compound; space group; system; functional; result; observed
cesium hexafluorohafnate; Fm-3m, cubic; -; r2SCAN; "theoretical density 4.789 g cm⁻³; average nearest-neighbor distance 2.273 Å; lattice parameter a 9.183 Å; average of the 6 shortest interatomic distances from the Hf site 1.990 Å"; -
Pb2CPNIBr; Pm, monoclinic; -; r2SCAN; "theoretical density 5.467 g cm⁻³; average nearest-neighbor distance 2.255 Å; lattice parameter a 8.714 Å; lattice constant b 4.382 Å; unit-cell parameter c 10.82 Å; lattice angle β of the conventional cell 94.31 deg"; -
CuScTe2; I-42d, tetragonal; -; HSE06; "theoretical density 4.904 g cm⁻³; average nearest-neighbor distance 2.676 Å; lattice parameter a 6.246 Å; unit-cell parameter c 12.62 Å; average of the 4 shortest interatomic distances from the Cu site 2.636 Å"; -
CaZnO2; Pmmn, orthorhombic; -; PBEsol; "theoretical density 4.926 g cm⁻³; average nearest-neighbor distance 2.167 Å; lattice parameter a 3.173 Å; lattice constant b 4.651 Å; unit-cell parameter c 6.281 Å; average of the 6 shortest interatomic distances from the Ca site 2.326 Å"; -
CsK2MnS4; I-42m, tetragonal; -; HSE06; "theoretical density 2.462 g cm⁻³; average nearest-neighbor distance 2.552 Å; lattice parameter a 7.782 Å; unit-cell parameter c 8.782 Å; first-shell ⟨d⟩ at the S site 2.115 Å"; -
BeZn5S5Se; P3m1, trigonal; -; PBEsol; "theoretical density 4.205 g cm⁻³; average nearest-neighbor distance 2.276 Å; lattice parameter a 3.757 Å; unit-cell parameter c 18.59 Å; average of the 4 shortest interatomic distances from the Be site 2.213 Å"; -
TaAlCo4Mo2; P-4m2, tetragonal; -; r2SCAN; "theoretical density 10.31 g cm⁻³; average nearest-neighbor distance 2.537 Å; lattice parameter a 4.182 Å; unit-cell parameter c 5.852 Å; average of the 8 shortest interatomic distances from the Al site 2.534 Å"; -
TiCrSb; Pnma, orthorhombic; -; PBEsol; "theoretical density 7.268 g cm⁻³; average nearest-neighbor distance 2.628 Å; lattice parameter a 6.700 Å; lattice constant b 3.893 Å; unit-cell parameter c 7.766 Å; average of the 15 shortest interatomic distances from the Ti site 3.114 Å"; -
Mg4La4Al3CdIn4; P-43m, cubic; -; r2SCAN; "theoretical density 5.330 g cm⁻³; average nearest-neighbor distance 3.194 Å; lattice parameter a 7.409 Å; average of the 8 shortest interatomic distances from the Al site 3.200 Å"; -
Hg8S6TeSe; Pm, monoclinic; -; r2SCAN; "theoretical density 7.512 g cm⁻³; lattice parameter a 7.401 Å; lattice constant b 4.272 Å; lattice angle β of the conventional cell 99.99 deg; average of the 4 shortest interatomic distances from the Hg site 2.623 Å"; -
BaLaAlO4; Imma; -; HSE06; "theoretical density 5.520 g cm⁻³; average nearest-neighbor distance 2.103 Å; lattice parameter a 6.385 Å; lattice constant b 7.365 Å; unit-cell parameter c 9.396 Å; average of the 6 shortest interatomic distances from the La site 2.394 Å"; -
Na2LiWO3Br3; R3; -; r2SCAN; "theoretical density 4.522 g cm⁻³; average nearest-neighbor distance 2.188 Å; lattice parameter a 6.424 Å; unit-cell parameter c 16.16 Å; average of the 7 shortest interatomic distances from the Br site 3.066 Å"; -
Ru2NiCu5; C2/m, monoclinic; -; PBEsol; "theoretical density 10.04 g cm⁻³; average nearest-neighbor distance 2.435 Å; lattice parameter a 5.401 Å; lattice constant b 8.534 Å; unit-cell parameter c 4.870 Å; lattice angle β of the conventional cell 121.5 deg"; -
Sn4HgSe5; I4/mmm, tetragonal; -; r2SCAN; "theoretical density 6.708 g cm⁻³; average nearest-neighbor distance 2.933 Å; lattice parameter a 4.185 Å; unit-cell parameter c 30.25 Å; average of the 6 shortest interatomic distances from the Sn site 2.975 Å"; -
InAl5As3Bi3; P3m1, trigonal; -; r2SCAN; "theoretical density 5.394 g cm⁻³; average nearest-neighbor distance 2.579 Å; lattice parameter a 4.303 Å; unit-cell parameter c 21.15 Å; average of the 4 shortest interatomic distances from the Bi site 2.699 Å"; -
PdBi; Pmma, orthorhombic; -; rev-vdW-DF2; "theoretical density 11.49 g cm⁻³; average nearest-neighbor distance 2.773 Å; lattice parameter a 5.768 Å; lattice constant b 4.181 Å; unit-cell parameter c 7.558 Å; first-shell ⟨d⟩ at the Pd site 2.992 Å"; PdBi (sobolevskite, P63/mmc): density = 11.88 g/cm³ (X-ray density)
Au2InGaSe2Te2; C2, monoclinic; -; PBEsol; "theoretical density 7.263 g cm⁻³; average nearest-neighbor distance 2.573 Å; lattice parameter a 8.654 Å; lattice constant b 12.06 Å; unit-cell parameter c 6.126 Å; lattice angle β of the conventional cell 134.8 deg"; -
Sc4Ni3In; R-3m; -; r2SCAN; "theoretical density 5.657 g cm⁻³; average nearest-neighbor distance 2.705 Å; lattice parameter a 4.608 Å; unit-cell parameter c 22.55 Å; first-shell ⟨d⟩ at the Ni site 2.950 Å"; -
GaB3N3As; P3m1, trigonal; -; r2SCAN; "theoretical density 4.938 g cm⁻³; average nearest-neighbor distance 1.687 Å; lattice parameter a 2.949 Å; unit-cell parameter c 9.780 Å; first-shell ⟨d⟩ at the B site 1.719 Å"; -
Ti3CoPt2Si3; P3m1; -; r2SCAN; "theoretical density 7.668 g cm⁻³; average nearest-neighbor distance 2.462 Å; lattice parameter a 3.996 Å; unit-cell parameter c 10.60 Å; first-shell ⟨d⟩ at the Pt site 2.510 Å"; -
HfTiIr4Zn2; I-4m2; -; r2SCAN; "theoretical density 15.76 g cm⁻³; average nearest-neighbor distance 2.659 Å; lattice parameter a 6.169 Å; unit-cell parameter c 12.47 Å"; -
CdHg3Se2Te2; Cmm2, orthorhombic; -; r2SCAN; "theoretical density 7.214 g cm⁻³; average nearest-neighbor distance 2.722 Å; lattice parameter a 9.029 Å; lattice constant b 9.031 Å; unit-cell parameter c 6.365 Å; average of the 4 shortest interatomic distances from the Cd site 2.753 Å"; -
SrMoFeP2; I-4m2; -; r2SCAN; "theoretical density 5.345 g cm⁻³; average nearest-neighbor distance 2.553 Å; lattice parameter a 3.858 Å; unit-cell parameter c 12.58 Å; average of the 4 shortest interatomic distances from the Mo site 2.381 Å"; -
CdSn3Se4; R-3m, rhombohedral; R3m site ordering, fraction of unlike pairs = 12%; r2SCAN; "theoretical density 6.223 g cm⁻³; average nearest-neighbor distance 2.959 Å; lattice parameter a 4.203 Å; unit-cell parameter c 82.11 Å"; -